F12MnSb2 (space group P-1, #2), sheet, 2 ML
functional: HSE06 hybrid DFT
computed band gap: 4.5 eV

CHf2N2Ti (space group Imm2, #44)
functional: PET-OMat-S (machine-learned potential)
bulk modulus B_0: 245 GPa

LiORb (space group P6_3/mmc, #194), mercury-on-lithium substitution (HgLi), 1 in every 8 substituted
functional: DFT-LDA
substitutional energy: 3.7 eV

BiSb2ScSe3Te3 (space group Pm, #6)
functional: SevenNet-0 (machine-learned potential)
formation energy from the elements: -0.5 eV atom⁻¹

S2Se4Sn3 (space group P3m1, #156), antimony-on-tin substitution (SbSn) (site 3 of 3), 1 in every 12 substituted
functional: DFT (PBE)
remark: doubtful
cell spin magnetic moment: 0.441 μB
largest local spin magnetic moment μ_spin: 0.049 μB

MnPt (101) surface (space group P4/mmm, #123), 8.9 Å slab
functional: DFT-LDA
remark: not the ground state
magnetization M: 2.2 Bohr magnetons per atom

TaSe2 (tantalum(IV) selenide), vanadium-on-tantalum substitution in a sheet, 1 in every 12 substituted
functional: r2SCAN meta-GGA
unit-cell edge length a: 3.522 angstrom
out-of-plane distance between the outermost atoms: 3.254 angstrom
mean dopant-site bond length (CN = 6): 2.583 angstrom
ΔA_atom/A_atom: 0.452 %

BiGeSbTe4, gallium-on-germanium substitution (GaGe) in a sheet, 1 in every 4 substituted
functional: DFT-LDA
remark: doubtful
cell spin magnetic moment: 0.000 μB
largest local spin magnetic moment μ_spin: 0.000 μB

ordered In0.5Al0.5P0.25As0.75 (space group R3m, #160), neutral vacant arsenic site (VAs) (next to 4 In), pure-element reservoirs, 32-atom supercell
functional: DFT (PBEsol)
defect formation energy: 2.1 eV

ordered W0.6Mo0.4Ge0.8Si1.2 (space group I4mm, #107)
functional: DFT-LDA
remark: doubtful: it includes the strain energy of another functional's geometry
formation energy from the elements: -0.3 eV atom⁻¹

NiSbSe (space group P2_13, #198)
functional: DFT (PBEsol)
computed band gap: 0.0 eV

GeSiN2O (space group Cc), (010) surface, 11.3 Å film
functional: PBE0@PBE
ionization energy: 7.9 eV

zinc-blende AlAs (space group F-43m), (110) surface, 10.1 Å film
functional: DFT (PBE)
⟨d_NN⟩: 2.463 angstrom
slab thickness between the outermost nuclei: 8.549 angstrom
shortest interatomic contact: 2.442 angstrom

claudetite (As2O3) (space group P21/c), sheet, 2 layers
functional: PBE+D3(BJ)
⟨d_NN⟩: 1.812 angstrom
out-of-plane distance between the outermost atoms: 10.41 angstrom
mean interlayer distance: 6.465 angstrom

InGaN2 (space group P3m1), (11-20) surface, 8.4 Å film
functional: HSE06@PBE
ionization energy: 6.1 eV

ordered Sn0.5Ge0.5S0.125Se0.625Te0.25 (space group Pm, #6)
functional: HSE06@PBE
computed band gap: 0.8 eV

chalcopyrite ZnGeAs2 (space group I-42d), (110) surface, 10.2 Å film
functional: DFT (PBEsol)
surface energy σ: 0.7 J/m^2

Cd2SeTe2Zn (space group P3m1, #156)
functional: DFT (PBEsol)
unit-cell edge length a: 4.393 angstrom
unit-cell parameter c: 10.80 angstrom

GeSSe (space group P2/m, #10)
functional: PBE+D3(BJ)
mean interlayer distance: 5.880 angstrom

Al4CuMn (space group I422, #97)
functional: DFT (PBE)
unit-cell edge length a: 5.931 angstrom
unit-cell parameter c: 5.250 angstrom

Ag2Cu2In4Ni5Pd3 (space group Cm, #8)
functional: SevenNet-0 (machine-learned potential)
bulk modulus B_0: 123 GPa

S2SnZn (space group R3m, #160), sheet, 4 ML
functional: PBE0@PBE
remark: doubtful
ionization energy: 6.0 eV

CuCrS2 (space group R3m), (11-20) surface, 7.0 Å film
functional: HSE06 hybrid DFT
E_vac − E_CBM: 4.9 eV

BiSbSe2Te (space group C2/m, #12)
functional: PET-OMAD-S+D3(BJ) (machine-learned potential)
lowest zone-center optical phonon frequency (negative if imaginary): 37.71 1/cm